Simulation summary

SiZr2TiO8 in C2/m
functional: MACE-MPA-0 (machine-learned potential)
bulk modulus: 212 GPa

BiInSe2Te in R3m
functional: PET-OMAD-S+D3(BJ) (machine-learned potential)
bulk modulus: 49 GPa

Ta3Al3C5 in P63/mmc
functional: SevenNet-l3i5 (machine-learned potential)
bulk modulus: 208 GPa

Th2SbO2I in P4mm
functional: MACE-MPA-0 (machine-learned potential)
bulk modulus: 118 GPa

ordered WGe0.5Si0.5O4 in Pmmm
functional: PET-OMAD-S (machine-learned potential)
bulk modulus: 252 GPa

Sr2HfNbO6 in P4/mmm
functional: MACE-MPA-0 (machine-learned potential)
bulk modulus: 160 GPa

TiNb7N8 in Pmmm
functional: PET-OMAD-S (machine-learned potential)
bulk modulus: 321 GPa

Rh in Fm-3m
functional: r2SCAN
bulk modulus: 283 GPa
experimental value: bulk modulus = 280 GPa (fcc, 298 K, annealed)

GaInAsSb in R3m
functional: PBE
bulk modulus: 46 GPa

ordered MgSn0.5Ge0.5O3 in R3
functional: PBEsol
bulk modulus: 162 GPa

Sr2PbRuO6 in P4/mmm
functional: SevenNet-0 (machine-learned potential)
bulk modulus: 117 GPa

ordered W0.5Mo0.5Te2 in P-6m2
functional: rev-vdW-DF2
bulk modulus: 40 GPa